DFT results

## an O vacancy near the interface of orthorhombic HfO2(100) on amorphous SiO2, 0.7 Å into the orthorhombic HfO2 from interface 1, at a site bonded to 2 Hf
HISS results
remark: one site in one model; shallow levels aren't counted; a lower state of another sort isn't counted
stable charge state with the Fermi level at the VBM of orthorhombic HfO₂: 2 e
q_stable at EF = E_CBM of orthorhombic HfO₂: 0.00 e